Simulation summary

beta-Cu2P2O7 by DFT-PBE → density of states within about 0.4 eV of the Fermi level 0.428 states/eV per atom, largest spin moment on one atom 0.000 μB
Sn3As4 in P63/m by DFT-PBE → density of states within about 0.4 eV of the Fermi level 0.308 states/eV per atom
HfZrN2 in Cm by WC → density of states within about 0.4 eV of the Fermi level 0.319 states/eV per atom
Sn4S4SeTe3 in Pm by PBE+D3(BJ) → density of states within about 0.4 eV of the Fermi level 0.311 states/eV per atom
VMnAlC in P3m1, ordered P3m1 structure with 33% unlike-atom pairs by DFT-PBEsol → density of states within about 0.4 eV of the Fermi level 0.743 states/eV per atom, spin polarisation near the Fermi level 9.12 %, largest spin moment on one atom 1.487 μB
NiMn in Amm2, at 5 GPa by DFT-PBE → density of states within about 0.4 eV of the Fermi level 1.242 states/eV per atom, largest spin moment on one atom 1.899 μB
Re4Se5Te3 in P3m1 by PBE+D3(BJ) → density of states within about 0.4 eV of the Fermi level 0.776 states/eV per atom, spin polarisation near the Fermi level 4.61 %, largest spin moment on one atom 0.395 μB
CuO, free-standing 2D crystal by DFT-PBE → density of states within about 0.4 eV of the Fermi level 0.450 states/eV per atom, highest zone-centre vibration of the computed cell 573.1 cm⁻¹
Mo2Ti2S7Se in P3m1 by optB88-vdW → density of states within about 0.4 eV of the Fermi level 0.260 states/eV per atom
Ir5Ni3Ge4 in Pmm2, at a pressure of 2 GPa by DFT-PBEsol → density of states within about 0.4 eV of the Fermi level 0.574 states/eV per atom
Nb8Ni2SnSi in P422, +2.25% biaxial strain in the (110) plane by DFT-PBEsol → density of states within about 0.4 eV of the Fermi level 0.942 states/eV per atom, energy relative to the unstrained cell 16.07 meV/atom, mean in-plane stress, positive in tension 6.920 GPa
HfNb3O8 in Pmm2 by vdW-DF-cx (remark: doubtful) → density of states within about 0.4 eV of the Fermi level 0.745 states/eV per atom
CoNi in R-3m by DFT-PBEsol → density of states within about 0.4 eV of the Fermi level 1.192 states/eV per atom, spin polarisation near the Fermi level -66.09 %, largest spin moment on one atom 1.610 μB [measured: CoNi (Fm-3m): ordered moment = 1.8 μB (for Co, neutron diffraction)]
Ge6O in P-31c by DFT-PBE → density of states within about 0.4 eV of the Fermi level 0.416 states/eV per atom
NbWTi2O8 in Immm, +4.5% uniaxial strain along [100] by DFT (LDA) → density of states within about 0.4 eV of the Fermi level 0.591 states/eV per atom, energy relative to the unstrained cell 17.98 meV/atom, uniaxial stress, positive in tension 11.89 GPa
Ca3FeN3 in P63/m, biaxially strained by +0.5% in the (0001) plane by DFT-PBEsol → density of states within about 0.4 eV of the Fermi level 0.315 states/eV per atom, largest spin moment on one atom 1.704 μB, energy relative to the unstrained cell 0.343 meV/atom, mean in-plane stress, positive in tension 0.853 GPa